- (112̄0)-oriented dipotassium ditelluride surface [P6₃/mmc], 13.9 Å thick film: HSE12 E_vac − E_CBM 2.67 eV
- (112̄0)-oriented SrSbAsO₆ surface [P312], 5.1 Å thick film: PBEsol+D3(BJ) E_vac − E_CBM 3.52 eV